First-principles data

RPBE predicts that an ordered alloy with Sn substituting for 1 of 16 Ge atoms in Ge in Fd$\bar{3}$m (F$\bar{4}$3m Ge$_{15}$Sn simulation cell, zero net charge) has an average lattice parameter a referred to the host unit cell of 5.880 Å. DFT-r2SCAN gives an ordered alloy with Au substituting for 1 of 16 Mo atoms in Mo in Im$\bar{3}$m (uncharged Mo$_{15}$Au ordered cell, symmetry Pm-3m) an average lattice parameter a referred to the host unit cell of 3.159 Å. DFT-r2SCAN gives an ordered alloy with Hf substituting for 1 of 16 W atoms in W in Im$\bar{3}$m (uncharged W$_{15}$Hf ordered cell, symmetry Pm-3m) an average lattice parameter a referred to the host unit cell of 3.181 Å. RPBE gives an ordered alloy with Co substituting for 1 of 8 Ti atoms in NTi in Fm$\bar{3}$m (neutral Ti7CoN8 cell of symmetry Fm-3m) an average lattice parameter a referred to the host unit cell of 4.268 Å. RPBE predicts that an ordered alloy with Ta substituting for 1 of 16 Cu atoms in Cu in Fm$\bar{3}$m (neutral Cu$_{15}$Ta cell, space group Im-3m) has an average lattice parameter a referred to the host unit cell of 3.719 Å. RPBE gives an ordered alloy with Zn substituting for 1 of 16 Ru atoms in Ru in P6$_3$/mmc (P$\bar{6}$m2 Ru$_{15}$Zn simulation cell, zero net charge) an average lattice parameter a referred to the host unit cell of 2.737 Å and an average c-axis length normalized to the host unit cell of 4.322 Å.